Relaxed structures from a DFT study of SiH2I2 adsorbed on Si-terminated C54-TiSi2(111) precovered with 1.7 C6H6 per nm²

They can include metastable forms and reference structures, such as a clean host or a free molecule. Learned potentials proposed many of the starting structures, and made any amorphous part.

A slab (C18H20I2Si65Ti32), relaxed in rev-vdW-DF2 with the first 40 atoms held:
137
Lattice="13.9682 0 0 -5.9337 13.0041 0 0 0 25" pbc="T T F"
Si 10.981 0.555 6
Si 1.509 2.181 6
Si 6.006 3.806 6
Si 10.502 5.432 6
Si 1.03 7.057 6
Si 5.526 8.683 6
Si -3.946 10.308 6
Si 0.551 11.934 6
Si 8.08 1.548 6.934
Si -1.392 3.174 6.934
Si 3.104 4.799 6.934
Si 7.601 6.425 6.934
Si -1.871 8.05 6.934
Si 2.625 9.676 6.934
Si 7.122 11.301 6.934
Si -2.35 12.927 6.934
Ti 13.449 0.798 7.256
Ti 3.977 2.423 7.256
Ti 8.473 4.049 7.256
Ti -0.999 5.674 7.256
Ti 3.498 7.3 7.256
Ti 7.994 8.925 7.256
Ti -1.478 10.551 7.256
Ti 3.019 12.176 7.256
Ti 6.051 0.165 8.19
Ti 10.548 1.791 8.19
Ti 1.076 3.416 8.19
Ti 5.572 5.042 8.19
Ti 10.068 6.667 8.19
Ti 0.597 8.293 8.19
Ti 5.093 9.918 8.19
Ti -4.379 11.544 8.19
Si 1.948 1.04 8.512
Si 6.445 2.666 8.512
Si 10.941 4.291 8.512
Si 1.469 5.917 8.512
Si 5.965 7.542 8.512
Si -3.506 9.168 8.512
Si 0.99 10.793 8.512
Si 5.486 12.419 8.512
Si 7.543 10.22 9.443
Si 8.507 0.454 9.454
Si 12.996 2.078 9.455
Si 3.526 3.709 9.457
Si 8.019 5.33 9.452
Si -1.44 6.951 9.451
Si 3.046 8.583 9.459
Si -1.916 11.841 9.458
Si 4.337 1.302 9.731
Si 8.837 2.917 9.733
Si -0.64 4.542 9.736
Si 3.848 6.172 9.734
Si 8.356 7.799 9.742
Si -1.113 9.414 9.736
Si 3.38 11.048 9.741
Si 7.881 12.677 9.733
Si 10.91 0.664 10.545
Si 1.429 2.31 10.53
Si 5.933 3.902 10.542
Si 10.426 5.531 10.531
Si 0.947 7.169 10.532
Si 5.461 8.797 10.518
Si 0.488 12.046 10.545
Si -3.992 10.462 10.569
Ti 6.825 1.53 11.143
Ti 11.312 3.153 11.145
Ti 1.835 4.786 11.14
Ti 6.308 6.392 11.101
Ti -3.149 8.03 11.142
Ti 1.357 9.653 11.139
Ti -3.617 12.95 11.116
Ti 5.865 11.277 11.158
Ti 13.373 0.912 11.894
Ti 3.888 2.559 11.904
Ti 8.388 4.157 11.892
Ti -1.081 5.819 11.885
Ti 3.405 7.433 11.912
Ti -1.54 10.696 11.877
Ti 2.936 12.317 11.9
Ti 7.976 9.019 11.967
Si 4.696 0.218 12.248
Si 9.208 1.828 12.271
Si -0.283 3.466 12.282
Si 4.207 5.093 12.262
Si 8.62 6.648 12.283
Si -0.789 8.354 12.295
Si 3.737 9.989 12.279
Si 8.304 11.563 12.264
H 9.676 8.622 12.656
Si 11.08 0.451 12.915
Si 1.593 2.073 12.893
Si 6.092 3.718 12.9
Si 10.581 5.388 12.894
Si 1.101 6.972 12.892
Si 5.598 8.6 12.85
Si 0.642 11.838 12.907
Si -3.745 10.234 13.041
Si 7.74 8.472 14.479
H 7.162 7.246 15.133
H 9.145 3.85 15.512
H -2.096 11.82 15.549
H 5.282 0.843 15.637
H 7.192 2.335 15.736
C 9.301 2.79 15.725
I -3.857 8.493 15.683
H 3.328 9.743 15.676
H 0.836 9.907 15.712
C -2.542 12.803 15.721
C 4.202 0.937 15.773
H 11.455 2.953 15.758
C 2.717 8.845 15.8
C 1.325 8.936 15.822
H -4.558 12.031 15.846
C 8.202 1.936 15.854
C 10.595 2.287 15.87
H 4.432 7.538 15.921
C 3.341 7.601 15.93
I 6.626 10.293 15.922
C -3.922 12.92 15.883
C 3.633 2.193 16
H 4.268 3.081 16.044
H -0.538 7.848 15.977
C 0.552 7.781 15.968
C 8.396 0.581 16.131
C 10.79 0.93 16.145
C 1.44 1.173 16.1
C 2.571 6.446 16.078
C 1.176 6.534 16.094
H 0.359 1.265 16.23
C 2.251 2.31 16.165
H 3.06 5.474 16.173
H 0.568 5.633 16.203
H 1.603 12.919 16.239
C 9.69 0.079 16.279
H 11.8 0.532 16.263
H 1.802 3.29 16.342
H 3.912 12.025 16.498

A slab (C18H20I2Si65Ti32), relaxed in rev-vdW-DF2 with the first 40 atoms held:
137
Lattice="13.9682 0 0 -5.9337 13.0041 0 0 0 25" pbc="T T F"
Si 10.981 0.555 6
Si 1.509 2.181 6
Si 6.006 3.806 6
Si 10.502 5.432 6
Si 1.03 7.057 6
Si 5.526 8.683 6
Si -3.946 10.308 6
Si 0.551 11.934 6
Si 8.08 1.548 6.934
Si -1.392 3.174 6.934
Si 3.104 4.799 6.934
Si 7.601 6.425 6.934
Si -1.871 8.05 6.934
Si 2.625 9.676 6.934
Si 7.122 11.301 6.934
Si -2.35 12.927 6.934
Ti 13.449 0.798 7.256
Ti 3.977 2.423 7.256
Ti 8.473 4.049 7.256
Ti -0.999 5.674 7.256
Ti 3.498 7.3 7.256
Ti 7.994 8.925 7.256
Ti -1.478 10.551 7.256
Ti 3.019 12.176 7.256
Ti 6.051 0.165 8.19
Ti 10.548 1.791 8.19
Ti 1.076 3.416 8.19
Ti 5.572 5.042 8.19
Ti 10.068 6.667 8.19
Ti 0.597 8.293 8.19
Ti 5.093 9.918 8.19
Ti -4.379 11.544 8.19
Si 1.948 1.04 8.512
Si 6.445 2.666 8.512
Si 10.941 4.291 8.512
Si 1.469 5.917 8.512
Si 5.965 7.542 8.512
Si -3.506 9.168 8.512
Si 0.99 10.793 8.512
Si 5.486 12.419 8.512
Si 7.544 10.221 9.442
Si 8.508 0.455 9.455
Si 12.995 2.079 9.454
Si 3.526 3.707 9.457
Si 8.018 5.33 9.452
Si -1.439 6.951 9.452
Si 3.046 8.582 9.459
Si -1.917 11.84 9.458
Si 4.337 1.301 9.733
Si 8.836 2.918 9.731
Si -0.639 4.543 9.737
Si 3.848 6.171 9.735
Si 8.356 7.798 9.742
Si -1.114 9.414 9.736
Si 3.381 11.047 9.74
Si 7.88 12.678 9.732
Si 10.913 0.665 10.549
Si 1.426 2.309 10.527
Si 5.933 3.902 10.54
Si 10.426 5.532 10.532
Si 0.948 7.168 10.537
Si 5.464 8.797 10.521
Si 0.485 12.046 10.54
Si -3.992 10.463 10.569
Ti 6.823 1.529 11.143
Ti 11.312 3.155 11.145
Ti 1.835 4.784 11.139
Ti 6.307 6.392 11.104
Ti -3.15 8.03 11.142
Ti 1.358 9.655 11.14
Ti -3.618 12.949 11.113
Ti 5.866 11.277 11.154
Ti 13.372 0.914 11.892
Ti 3.885 2.561 11.902
Ti 8.387 4.156 11.89
Ti -1.082 5.819 11.887
Ti 3.404 7.433 11.912
Ti -1.541 10.699 11.877
Ti 2.939 12.315 11.898
Ti 7.976 9.02 11.966
Si 4.688 0.225 12.264
Si 9.21 1.826 12.266
Si -0.284 3.466 12.28
Si 4.203 5.095 12.269
Si 8.617 6.647 12.287
Si -0.788 8.356 12.291
Si 3.742 9.986 12.273
Si 8.305 11.563 12.262
H 9.676 8.617 12.656
Si 11.081 0.441 12.921
Si 1.593 2.08 12.89
Si 6.088 3.72 12.897
Si 10.579 5.385 12.896
Si 1.101 6.973 12.9
Si 5.598 8.59 12.855
Si 0.639 11.85 12.898
Si -3.744 10.231 13.041
Si 7.747 8.521 14.485
H 7.145 7.328 15.179
H 8.617 3.553 15.302
H 6.903 1.752 15.439
H 2.693 10.266 15.495
C 8.907 2.543 15.604
H 0.225 9.867 15.553
C 7.944 1.535 15.694
I -3.838 8.502 15.674
C 2.301 9.273 15.729
H 0.362 0.227 15.844
H 10.996 3.05 15.821
C 0.922 9.05 15.758
H -3.458 11.936 15.782
C 2.509 0.021 15.868
H 4.666 0.112 15.906
C 3.736 0.684 15.941
C 1.319 0.751 15.91
C 10.243 2.262 15.902
I 6.709 10.421 15.877
C 1.357 2.144 16.037
H -0.649 7.594 16.048
C 0.429 7.771 16.033
C 3.186 8.223 15.984
H 4.263 8.405 15.972
C 8.312 0.25 16.098
C 3.775 2.076 16.068
H 4.733 2.596 16.133
H 0.424 2.714 16.072
C 2.585 2.806 16.119
H 2.615 3.893 16.209
H 1.622 12.47 16.183
C 10.613 0.973 16.296
C 1.315 6.718 16.284
C 2.693 6.946 16.262
C 3.712 12.973 16.401
H 11.655 0.75 16.533
H 0.924 5.721 16.5
H 3.391 6.13 16.462
H 4.002 11.97 16.72

A slab (C18H20I2Si65Ti32), relaxed in rev-vdW-DF2 with the first 40 atoms held:
137
Lattice="13.9682 0 0 -5.9337 13.0041 0 0 0 25" pbc="T T F"
Si 10.981 0.555 6
Si 1.509 2.181 6
Si 6.006 3.806 6
Si 10.502 5.432 6
Si 1.03 7.057 6
Si 5.526 8.683 6
Si -3.946 10.308 6
Si 0.551 11.934 6
Si 8.08 1.548 6.934
Si -1.392 3.174 6.934
Si 3.104 4.799 6.934
Si 7.601 6.425 6.934
Si -1.871 8.05 6.934
Si 2.625 9.676 6.934
Si 7.122 11.301 6.934
Si -2.35 12.927 6.934
Ti 13.449 0.798 7.256
Ti 3.977 2.423 7.256
Ti 8.473 4.049 7.256
Ti -0.999 5.674 7.256
Ti 3.498 7.3 7.256
Ti 7.994 8.925 7.256
Ti -1.478 10.551 7.256
Ti 3.019 12.176 7.256
Ti 6.051 0.165 8.19
Ti 10.548 1.791 8.19
Ti 1.076 3.416 8.19
Ti 5.572 5.042 8.19
Ti 10.068 6.667 8.19
Ti 0.597 8.293 8.19
Ti 5.093 9.918 8.19
Ti -4.379 11.544 8.19
Si 1.948 1.04 8.512
Si 6.445 2.666 8.512
Si 10.941 4.291 8.512
Si 1.469 5.917 8.512
Si 5.965 7.542 8.512
Si -3.506 9.168 8.512
Si 0.99 10.793 8.512
Si 5.486 12.419 8.512
Si 8.521 0.447 9.443
Si 12.987 2.079 9.448
Si -1.425 6.955 9.442
Si 7.546 10.246 9.446
Si -1.924 11.826 9.449
Si 3.54 3.708 9.453
Si 8.022 5.342 9.506
Si 3.043 8.584 9.457
Si 4.327 1.3 9.7
Si -0.634 4.538 9.727
Si 3.854 6.175 9.733
Si 8.343 7.852 9.704
Si -1.118 9.426 9.728
Si 3.389 11.045 9.737
Si 7.88 12.687 9.724
Si 8.832 2.913 9.761
Si 10.528 5.548 10.521
Si 0.961 7.163 10.548
Si 5.47 8.789 10.53
Si 0.492 12.028 10.531
Si 10.9 0.656 10.552
Si 1.402 2.293 10.551
Si 5.949 3.922 10.645
Si -4.012 10.437 10.557
Ti 6.839 1.498 11.099
Ti 11.307 3.144 11.136
Ti 1.822 4.777 11.125
Ti -3.083 8.052 11.094
Ti 1.343 9.649 11.125
Ti -3.62 12.919 11.096
Ti 5.864 11.27 11.162
Ti 6.349 6.433 11.319
Ti 13.346 0.909 11.888
Ti 3.8 2.495 11.875
Ti -1.056 5.796 11.89
Ti 3.409 7.419 11.9
Ti -1.562 10.657 11.902
Ti 2.931 12.312 11.885
Ti 8.365 4.149 12.012
Si 8.874 6.704 12.033
Ti 7.939 9.046 11.99
Si 4.702 0.178 12.182
Si -0.271 3.434 12.235
Si 4.243 4.998 12.19
Si 8.305 11.587 12.24
Si 9.191 1.812 12.318
Si -0.746 8.332 12.295
Si 3.666 9.977 12.252
Si 11.072 0.413 12.92
Si 1.561 1.988 12.931
Si 10.64 5.255 12.898
Si 1.129 6.935 12.91
Si 5.558 8.699 12.884
Si 0.639 11.816 12.896
Si 5.934 3.024 13.027
Si -3.829 10.165 12.951
H 6.516 6.728 13.184
Si 6.646 5.173 13.626
H 8.187 4.803 13.87
I 8.658 8.617 14.871
H 12.492 2.385 15.33
H 0.332 4.083 15.535
H -2.123 11.549 15.465
C 12.246 3.415 15.6
H 10.117 3.046 15.698
C -0.708 4.37 15.706
H -4.54 12.092 15.654
C -2.434 12.563 15.726
C 10.914 3.787 15.799
H 3.1 9.249 15.771
C -3.792 12.869 15.829
H 5.52 0.313 15.86
C 4.457 0.552 15.946
H 5.581 9.479 15.863
C 3.553 10.236 15.896
C 4.943 10.364 15.939
I 5.961 5.643 15.99
C -1.025 5.695 16.019
H 1.655 11.263 15.989
C 2.742 11.367 16.014
C 10.597 5.115 16.107
H -0.231 6.441 16.1
C 5.523 11.625 16.091
H 6.611 11.722 16.122
C 1.742 1.164 16.157
C -2.355 6.067 16.221
C 3.32 12.628 16.176
C 4.711 12.757 16.213
H 8.62 0.509 16.272
H 0.68 1.399 16.256
C 4.059 1.85 16.274
H 9.555 5.408 16.258
H 11.097 0.736 16.361
C 2.702 2.155 16.383
H 4.807 2.626 16.446
H -2.606 7.105 16.45
H 2.394 3.17 16.645

A slab (C18H20I2Si65Ti32), relaxed in rev-vdW-DF2 with the first 40 atoms held:
137
Lattice="13.9682 0 0 -5.9337 13.0041 0 0 0 25" pbc="T T F"
Si 10.981 0.555 6
Si 1.509 2.181 6
Si 6.006 3.806 6
Si 10.502 5.432 6
Si 1.03 7.057 6
Si 5.526 8.683 6
Si -3.946 10.308 6
Si 0.551 11.934 6
Si 8.08 1.548 6.934
Si -1.392 3.174 6.934
Si 3.104 4.799 6.934
Si 7.601 6.425 6.934
Si -1.871 8.05 6.934
Si 2.625 9.676 6.934
Si 7.122 11.301 6.934
Si -2.35 12.927 6.934
Ti 13.449 0.798 7.256
Ti 3.977 2.423 7.256
Ti 8.473 4.049 7.256
Ti -0.999 5.674 7.256
Ti 3.498 7.3 7.256
Ti 7.994 8.925 7.256
Ti -1.478 10.551 7.256
Ti 3.019 12.176 7.256
Ti 6.051 0.165 8.19
Ti 10.548 1.791 8.19
Ti 1.076 3.416 8.19
Ti 5.572 5.042 8.19
Ti 10.068 6.667 8.19
Ti 0.597 8.293 8.19
Ti 5.093 9.918 8.19
Ti -4.379 11.544 8.19
Si 1.948 1.04 8.512
Si 6.445 2.666 8.512
Si 10.941 4.291 8.512
Si 1.469 5.917 8.512
Si 5.965 7.542 8.512
Si -3.506 9.168 8.512
Si 0.99 10.793 8.512
Si 5.486 12.419 8.512
Si 8.506 0.456 9.456
Si 13.002 2.079 9.457
Si 3.531 3.706 9.456
Si 8.025 5.335 9.454
Si -1.444 6.958 9.454
Si 3.051 8.583 9.457
Si 7.549 10.208 9.455
Si -1.923 11.834 9.458
Si 4.337 1.294 9.734
Si 8.831 2.922 9.736
Si -0.639 4.544 9.733
Si 3.857 6.173 9.741
Si 8.352 7.798 9.733
Si -1.117 9.423 9.743
Si 3.378 11.048 9.736
Si 7.875 12.674 9.742
Si 10.918 0.665 10.549
Si 1.44 2.29 10.539
Si 5.939 3.918 10.537
Si 10.431 5.541 10.532
Si 0.964 7.169 10.536
Si 5.459 8.794 10.536
Si -4.011 10.421 10.538
Si 0.485 12.045 10.541
Ti 6.817 1.531 11.138
Ti 11.313 3.157 11.138
Ti 1.839 4.779 11.137
Ti 6.336 6.406 11.136
Ti -3.134 8.028 11.134
Ti 1.363 9.657 11.139
Ti 5.86 11.279 11.136
Ti -3.614 12.909 11.138
Ti 13.366 0.939 11.908
Ti 3.89 2.564 11.894
Ti 8.391 4.188 11.904
Ti -1.08 5.819 11.889
Ti 3.42 7.442 11.906
Ti 7.908 9.068 11.895
Ti -1.56 10.692 11.908
Ti 2.934 12.316 11.896
Si 9.196 1.843 12.25
Si 4.696 0.223 12.261
Si -0.285 3.476 12.267
Si 4.205 5.102 12.28
Si 8.708 6.73 12.254
Si -0.77 8.355 12.283
Si 3.74 9.976 12.263
Si 8.229 11.604 12.281
Si 11.069 0.452 12.911
Si 1.595 2.108 12.903
Si 6.083 3.705 12.892
Si 10.595 5.358 12.886
Si 1.115 6.968 12.887
Si 5.618 8.596 12.899
Si -3.864 10.197 12.892
Si 0.637 11.846 12.906
H 7.298 6.271 14.964
H -3.439 12.915 15.249
H 4.313 1.612 15.33
H -0.239 5.463 15.447
H 1.625 9.479 15.398
H 3.214 11.393 15.362
H 11.754 3.961 15.508
C 3.568 10.395 15.632
C -2.447 12.638 15.614
C 4.508 0.586 15.654
C -0.114 4.413 15.723
C 2.675 9.321 15.658
C -1.226 3.568 15.755
C 4.917 10.19 15.93
H 5.62 11.026 15.889
C 1.152 3.912 16.032
H 2.026 4.567 15.994
H 2.43 7.204 16.009
C 3.129 8.043 15.991
H -2.994 10.583 15.988
C -2.193 11.325 16.017
C 5.783 0.224 16.094
H 6.581 0.97 16.12
H 12.022 1.565 16.116
C 12.894 2.224 16.096
I 8.624 3.522 16.081
Si 8.083 5.921 16.179
I 10.108 7.314 16.23
C 4.476 7.838 16.295
C 5.371 8.91 16.26
C 0.191 1.723 16.411
C 1.303 2.568 16.381
H 6.427 8.755 16.493
C -0.918 10.963 16.457
C 0.103 11.915 16.496
H 2.29 2.177 16.636
H 4.827 6.836 16.555
H 0.312 0.671 16.681
H -0.72 9.936 16.776
H 1.098 11.634 16.848
H 7.333 6.163 17.441

A slab (C18H20I2Si65Ti32), relaxed in rev-vdW-DF2 with the first 40 atoms held:
137
Lattice="13.9682 0 0 -5.9337 13.0041 0 0 0 25" pbc="T T F"
Si 10.981 0.555 6
Si 1.509 2.181 6
Si 6.006 3.806 6
Si 10.502 5.432 6
Si 1.03 7.057 6
Si 5.526 8.683 6
Si -3.946 10.308 6
Si 0.551 11.934 6
Si 8.08 1.548 6.934
Si -1.392 3.174 6.934
Si 3.104 4.799 6.934
Si 7.601 6.425 6.934
Si -1.871 8.05 6.934
Si 2.625 9.676 6.934
Si 7.122 11.301 6.934
Si -2.35 12.927 6.934
Ti 13.449 0.798 7.256
Ti 3.977 2.423 7.256
Ti 8.473 4.049 7.256
Ti -0.999 5.674 7.256
Ti 3.498 7.3 7.256
Ti 7.994 8.925 7.256
Ti -1.478 10.551 7.256
Ti 3.019 12.176 7.256
Ti 6.051 0.165 8.19
Ti 10.548 1.791 8.19
Ti 1.076 3.416 8.19
Ti 5.572 5.042 8.19
Ti 10.068 6.667 8.19
Ti 0.597 8.293 8.19
Ti 5.093 9.918 8.19
Ti -4.379 11.544 8.19
Si 1.948 1.04 8.512
Si 6.445 2.666 8.512
Si 10.941 4.291 8.512
Si 1.469 5.917 8.512
Si 5.965 7.542 8.512
Si -3.506 9.168 8.512
Si 0.99 10.793 8.512
Si 5.486 12.419 8.512
Si 8.506 0.456 9.456
Si 13.002 2.079 9.457
Si 3.531 3.706 9.457
Si 8.025 5.335 9.454
Si -1.444 6.958 9.454
Si 3.051 8.583 9.457
Si 7.549 10.208 9.455
Si -1.923 11.834 9.458
Si 4.337 1.293 9.734
Si 8.831 2.922 9.735
Si -0.639 4.544 9.734
Si 3.857 6.173 9.741
Si 8.353 7.798 9.734
Si -1.117 9.423 9.743
Si 3.379 11.048 9.736
Si 7.875 12.674 9.742
Si 1.44 2.29 10.539
Si 5.94 3.918 10.537
Si 10.431 5.542 10.531
Si 0.964 7.169 10.535
Si 5.46 8.794 10.536
Si -4.011 10.421 10.538
Si 0.485 12.045 10.542
Si 10.919 0.665 10.55
Ti 6.818 1.53 11.138
Ti 11.314 3.158 11.139
Ti 1.84 4.779 11.137
Ti 6.336 6.406 11.136
Ti -3.134 8.028 11.133
Ti 1.363 9.657 11.139
Ti 5.86 11.279 11.137
Ti -3.613 12.909 11.138
Ti 13.367 0.939 11.908
Ti 3.891 2.563 11.894
Ti 8.391 4.188 11.905
Ti -1.079 5.819 11.89
Ti 3.421 7.441 11.906
Ti 7.909 9.068 11.895
Ti -1.56 10.692 11.908
Ti 2.934 12.315 11.897
Si 9.198 1.841 12.245
Si 4.697 0.223 12.261
Si -0.285 3.477 12.269
Si 4.206 5.102 12.28
Si 8.709 6.73 12.255
Si -0.77 8.355 12.283
Si 3.741 9.975 12.263
Si 8.229 11.604 12.281
Si 11.071 0.451 12.915
Si 1.596 2.11 12.903
Si 6.083 3.704 12.893
Si 10.596 5.358 12.886
Si 1.116 6.97 12.886
Si 5.619 8.594 12.899
Si -3.863 10.198 12.892
Si 0.638 11.844 12.906
H 7.291 6.232 14.975
H -3.368 12.989 15.243
H 4.456 1.604 15.36
H 1.626 9.434 15.413
H 3.195 11.364 15.367
H -0.061 5.61 15.536
H 11.891 4.163 15.591
C 3.561 10.371 15.638
C -2.395 12.668 15.623
C 4.6 0.57 15.684
C 2.678 9.288 15.67
C -1.096 3.736 15.809
C 0.039 4.549 15.78
C 4.913 10.181 15.931
H 5.607 11.023 15.885
I 8.716 3.51 16.036
H 2.187 4.636 16.018
H 2.456 7.171 16.032
C 3.146 8.017 16.007
H -3.037 10.637 15.979
C -2.205 11.344 16.024
C 5.851 0.151 16.143
H 12.102 1.743 16.125
C -0.977 2.378 16.111
C 1.295 4.005 16.053
H 6.679 0.862 16.187
Si 8.099 5.89 16.177
I 10.08 7.345 16.226
C 4.496 7.826 16.308
C 5.381 8.906 16.264
C 0.278 1.834 16.39
C 1.414 2.648 16.364
H 6.44 8.763 16.493
C -0.955 10.924 16.483
C 0.106 11.83 16.544
H 0.375 0.772 16.63
H 2.393 2.224 16.592
H 4.859 6.829 16.57
H -0.807 9.888 16.799
H 1.081 11.505 16.91
H 7.354 6.09 17.449

A slab (C18H20I2Si65Ti32), relaxed in rev-vdW-DF2 with the first 40 atoms held:
137
Lattice="13.9682 0 0 -5.9337 13.0041 0 0 0 25" pbc="T T F"
Si 10.981 0.555 6
Si 1.509 2.181 6
Si 6.006 3.806 6
Si 10.502 5.432 6
Si 1.03 7.057 6
Si 5.526 8.683 6
Si -3.946 10.308 6
Si 0.551 11.934 6
Si 8.08 1.548 6.934
Si -1.392 3.174 6.934
Si 3.104 4.799 6.934
Si 7.601 6.425 6.934
Si -1.871 8.05 6.934
Si 2.625 9.676 6.934
Si 7.122 11.301 6.934
Si -2.35 12.927 6.934
Ti 13.449 0.798 7.256
Ti 3.977 2.423 7.256
Ti 8.473 4.049 7.256
Ti -0.999 5.674 7.256
Ti 3.498 7.3 7.256
Ti 7.994 8.925 7.256
Ti -1.478 10.551 7.256
Ti 3.019 12.176 7.256
Ti 6.051 0.165 8.19
Ti 10.548 1.791 8.19
Ti 1.076 3.416 8.19
Ti 5.572 5.042 8.19
Ti 10.068 6.667 8.19
Ti 0.597 8.293 8.19
Ti 5.093 9.918 8.19
Ti -4.379 11.544 8.19
Si 1.948 1.04 8.512
Si 6.445 2.666 8.512
Si 10.941 4.291 8.512
Si 1.469 5.917 8.512
Si 5.965 7.542 8.512
Si -3.506 9.168 8.512
Si 0.99 10.793 8.512
Si 5.486 12.419 8.512
Si 8.012 5.353 9.442
Si 8.506 0.468 9.468
Si 13.004 2.076 9.454
Si 3.522 3.724 9.452
Si -1.444 6.954 9.457
Si 3.046 8.609 9.451
Si 7.547 10.206 9.454
Si -1.922 11.83 9.459
Si 4.327 1.291 9.733
Si 8.822 2.948 9.73
Si -0.65 4.539 9.722
Si 3.84 6.209 9.715
Si 8.363 7.799 9.735
Si -1.117 9.425 9.739
Si 3.39 11.057 9.742
Si 7.882 12.669 9.743
Si 10.951 0.656 10.546
Si 1.428 2.276 10.549
Si 10.414 5.542 10.535
Si 0.969 7.182 10.522
Si 5.457 8.776 10.542
Si -4.007 10.424 10.534
Si 0.485 12.047 10.536
Si 5.974 3.893 10.556
Ti 11.324 3.159 11.124
Ti 1.804 4.779 11.088
Ti -3.144 8.028 11.125
Ti 5.865 11.263 11.14
Ti -3.611 12.905 11.142
Ti 6.814 1.529 11.174
Ti 6.348 6.375 11.161
Ti 1.367 9.657 11.16
Ti 13.376 0.929 11.903
Ti 3.912 2.543 11.883
Ti -1.077 5.795 11.886
Ti 7.94 9.056 11.889
Ti -1.545 10.687 11.908
Ti 2.951 12.292 11.905
Ti 8.372 4.141 11.99
Ti 3.434 7.398 12.012
Si 4.205 5.024 12.07
Si 9.239 1.794 12.193
Si 4.703 0.209 12.273
Si -0.27 3.458 12.265
Si 8.722 6.71 12.279
Si -0.784 8.343 12.266
Si 3.747 9.96 12.286
Si 8.242 11.591 12.265
Si 11.092 0.406 12.913
Si 1.626 2.1 12.918
Si 10.604 5.359 12.887
Si 1.075 6.945 12.864
Si 5.656 8.641 12.899
Si -3.847 10.194 12.882
Si 0.653 11.85 12.898
Si 6.016 3.802 13.068
I 8.734 3.421 14.919
I 3.78 6.348 14.984
Si 6.063 4.922 15.167
H 6.974 6.096 15.3
H -1.654 4.395 15.433
H 0.76 5.012 15.435
H 8.253 11.878 15.41
H 5.772 11.867 15.45
H 4.033 1.284 15.606
H -3.187 12.16 15.584
C 4.551 0.332 15.742
C -2.104 12.139 15.732
C -0.906 3.677 15.775
C 0.447 4.023 15.778
C 6.326 10.992 15.801
C 7.721 10.996 15.777
C 5.937 0.31 15.91
H 6.508 1.242 15.9
H -2.001 9.983 15.872
C -1.441 10.92 15.891
C -0.055 10.896 16.062
C 0.668 12.093 16.066
H 11.605 2.144 16.208
C 12.665 2.411 16.21
C 1.405 3.104 16.212
H 2.461 3.384 16.215
H -4.444 9.88 16.2
H 0.464 9.942 16.179
C 8.432 9.876 16.215
H 1.753 12.078 16.193
H 4.547 9.857 16.274
C 5.639 9.866 16.261
H 5.756 4.329 16.511
C -0.348 1.496 16.658
C 1.006 1.84 16.657
C 6.352 8.75 16.708
C 7.747 8.753 16.682
H 13.308 0.515 17.018
H 1.751 1.126 17.016
H 8.302 7.878 17.027
H 5.814 7.874 17.074
